First-principles data

Cu2Pd3(105) surface [P4/mmm] / r²SCAN / E_ads(F) from r2SCAN: -0.08 eV
Al3Y6O(001) surface [Cmc2_1] / r²SCAN / E_ads(F) from r2SCAN: -3.59 eV
RuTiPdO6(010) surface [Cmmm], slab: large / r²SCAN / E_ads(F) from r2SCAN: 0.42 eV
Cu5Sb4Te5(501) surface [Imm2], slab: large / r²SCAN / E_ads(F) from r2SCAN: -0.20 eV
Pt2Ni(0001) surface [R-3m], slab: large / r²SCAN / E_ads(F) from r2SCAN: 0.83 eV
Ni2IrPt2 [P63/mmc], (0001) surface / r²SCAN / E_ads(F) from r2SCAN: 0.87 eV
Hf3C2S2(0001) surface [R-3m], slab: large / r²SCAN / E_ads(F) from r2SCAN: 1.44 eV
Ni5Pd3 [R-3m], (0001) surface, slab: large / r²SCAN / E_ads(F) from r2SCAN: 0.05 eV
NbSi(111) surface [Cmcm], slab: large / r²SCAN / E_ads(F) from r2SCAN: -1.17 eV
gamma-Nb4N3(100) surface / r²SCAN / E_ads(F) from r2SCAN: -1.76 eV
ScZr4N5 [I4/m] / r²SCAN / E_ads(F) from r2SCAN: -2.51 eV
AlAuPd2(201) surface [P4/mbm] / r²SCAN / E_ads(F) from r2SCAN: -1.10 eV
RhRu3(001) surface [P2_1/m], slab: large / r²SCAN / E_ads(F) from r2SCAN: -0.39 eV
Al5Au2Ti(001) surface [Pmma], slab: large / r²SCAN / E_ads(F) from r2SCAN: 0.70 eV
B20 CoGe(110) surface [P2_13], slab: large / r²SCAN / E_ads(F) from r2SCAN: -0.54 eV
Ta7AgS14(0001) surface [P6_3/m], slab: large / r²SCAN / E_ads(F) from r2SCAN: 0.88 eV
Ru3Ni(0001) surface [P6_3/mmc], slab: large / r²SCAN / E_ads(F) from r2SCAN: -0.51 eV
ordered Hf0.5Zr0.5C(10-14) surface [R-3m], slab: large / r²SCAN / E_ads(F) from r2SCAN: -0.91 eV
ZnAl12 [R-3], slab: large / r²SCAN / E_ads(F) from r2SCAN: -1.50 eV
B11 AuTi(110) surface [P4/nmm], slab: large / r²SCAN / E_ads(F) from r2SCAN: -2.36 eV
Sn3Zr4GaTe2Se2(001) surface [P2_1/m] / r²SCAN / E_ads(F) from r2SCAN: -0.82 eV
CrB-type PtZr, slab: large / r²SCAN / E_ads(F) from r2SCAN: -2.12 eV
Ti6Au2N5(001) surface [P4/mmm] / r²SCAN / E_ads(F) from r2SCAN: -1.73 eV
Cu4PtPd2 [P-1] / r²SCAN / E_ads(F) from r2SCAN: -0.24 eV
tetragonal MoB(110) surface, slab: large / r²SCAN / E_ads(F) from r2SCAN: -0.85 eV
MoZrC2(10-14) surface [R-3m], slab: large / r²SCAN / E_ads(F) from r2SCAN: -1.74 eV
FeMn2Ge(110) surface [F-43m] / r²SCAN / E_ads(F) from r2SCAN: -1.55 eV
RuFeP(11-21) surface [P-62m], slab: large / r²SCAN / E_ads(F) from r2SCAN: -0.95 eV
Pt2Co(0001) surface [P-3m1], slab: large / r²SCAN / E_ads(F) from r2SCAN: 0.94 eV
Al5Pd2Co9Te2(001) surface [I4/mmm], slab: large / r²SCAN / E_ads(F) from r2SCAN: 0.66 eV
AlPt2Ru2Ti2(001) surface [I4/mmm], slab: large / r²SCAN / E_ads(F) from r2SCAN: -0.27 eV
zinc blende CoN(111) surface / r²SCAN / E_ads(F) from r2SCAN: -0.50 eV